low-density non-crystalline InGaZnO<sub>4</sub> (mass density 4.75 g/cm³), O atom (bonded to 1 In, 1 Ga and 1 Zn at 1.78 to 2.13 Å), defect-free, quenched sample 6 by HSE06 on r²SCAN geometries (remark: such values missed their lab check; a learned potential made the glass) -> ¹⁷O NMR quadrupolar coupling parameter C_Q 5.38 MHz